Formula, Space group, Case, Functional, Result
HfFeSi, P4/nmm, -, HISS, D(E) averaged from about 0.2 eV below to about 0.2 eV above EF 0.317 states/eV per atom; shear modulus (VRH average) 106.6 GPa; Hill-averaged Young's modulus 261.5 GPa; elastic modulus C11 328.6 GPa; elastic modulus C12 86.62 GPa; elastic modulus C13 87.37 GPa
Zr2Cr2CN3, Imm2, -, PBEsol, D(E) averaged from about 0.2 eV below to about 0.2 eV above EF 0.469 states/eV per atom; spin polarisation in the vicinity of the Fermi level -20.79 %; largest local magnetic moment (spin contribution) 0.542 Bohr magnetons
Li2NbO3, Immm, -, r2SCAN, D(E) averaged from about 0.2 eV below to about 0.2 eV above EF 0.217 states/eV per atom
SrCdO2, P4/mmm, -, LDA, D(E) averaged from about 0.2 eV below to about 0.2 eV above EF 0.089 states/eV per atom
NaCl-type GaTe, -, "+1% uniaxial strain along [110], other dimensions held", LAK, "D(E) averaged from about 0.2 eV below to about 0.2 eV above EF 0.426 states/eV per atom; mean Fermi speed 10.71 10⁵ m/s; E_strained − E_unstrained 0.806 meV atom⁻¹; uniaxial stress (+ tensile, − compressive) 0.864 GPa"
CoPtGeSi, Pmc2_1, +1.8% shear strain between [001] and [100], PBEsol, D(E) averaged from about 0.2 eV below to about 0.2 eV above EF 0.244 states/eV per atom; E_strained − E_unstrained 1.578 meV atom⁻¹; tangential stress 2.048 GPa
Sc4Bi2PSe, P4/mmm, -, MS-PBEl, D(E) averaged from about 0.2 eV below to about 0.2 eV above EF 0.291 states/eV per atom
Sn2HgSeTe2, Imm2, -, r2SCAN, D(E) averaged from about 0.2 eV below to about 0.2 eV above EF 0.381 states/eV per atom